{"compound": "Cs3CuF6", "space_group": "P-1, no. 2", "system": "at p = 6 GPa", "method": "HSE06", "calculated band gap [eV]": 3.89}
{"compound": "CuAu2Zn", "space_group": "P4mm, no. 99", "method": "r2SCAN+rVV10", "calculated band gap [eV]": 0.00}